First-principles data

HfTiMoCu [P4mm], (110) slab, 4.6 Å thick film by r2SCAN+SOC → electron work function 4.21 eV
Ba6PN2 [C2/m], (010) surface, 4.1 Å film by DFT-HSE06 → electron work function 1.83 eV
MnSi2 [I4/mmm], (001) surface, 11.0 Å film by DFT-HSE06 → density of electronic states g(E) within roughly 0.2 eV on either side of the Fermi level 0.215 states/eV per atom, electron spin polarization in an energy window around E_F -33.95 %, maximum spin magnetic moment on a single atom 2.830 μB
Ti3Cu2O [P4132] by DFT-r2SCAN → lattice constant a 6.690 angstrom, theoretical density 6.359 g/cm^3, mean nearest-neighbor separation 2.218 angstrom, minimum distance between any two atoms 2.089 angstrom